Computed values

| Crystal | Symmetry | System | Theory | Remark | Result |
|---|---|---|---|---|---|
| CdHgSTe | I2$_{1}$2$_{1}$2$_{1}$ | neutral mercury vacancy (V$_{Hg}$), 32-atom cell, from the pure elements | GGA-PBEsol | - | E$_{form}$ 1.76 eV |
| AsSeCl | P3m1 | - | r2SCAN+D3(BJ) | - | B$_{0}$ 31 GPa |
| Sb4As2TeSe3 | Cm | - | r2SCAN+D3(BJ) | - | crystal density 6.043 g/cm³; mean nearest-neighbour (NN) spacing 2.613 Å; unit cell dimension a 11.36 Å; b lattice parameter 4.061 Å; lattice parameter c 13.12 Å; lattice angle β of the conventional cell 114.6 ° |
| TiTaAlN | P-6m2 | (11-20) surface, 4.5 Å film | GGA-PBEsol | - | surface energy per unit area 2.45 J/m2 |
| Sn2Ge4SeTe5 | Pm | neutral Sn interstitial, 48-atom cell | HSE | - | theoretical energy of the lowest unoccupied state relative to the highest occupied state 0.000 eV |
| MgYPt$_{2}$P$_{2}$ | P6$_{3}$/mmc | lutetium on the yttrium site (Lu$_{Y}$), 1 in 6 | rev-vdW-DF2 | doubtful: it includes the strain energy of another functional's geometry | energy of substitution 0.43 eV |
| SrCa$_{2}$In$_{2}$Ge | Cmcm | - | PET-MAD-S 1.6 (machine-learned potential) | - | volume 30.3 Å3/atom |
| Sr3CaN2H2 | R-3m | - | HSE | - | volume 18.8 Å3/atom |